1. LiCs2SbCl6 (P4/mmm), P4/mmm-ordered, unlike-pair fraction 67%: PET-OMat-S+D3(BJ) (machine-learned potential) energy relative to the ordered Fm-3m structure 36.55 meV/atom
2. TaGeC2 (P6_3mc): GGA-PBE density of states within about 0.4 eV of the Fermi energy 0.298 states/eV per atom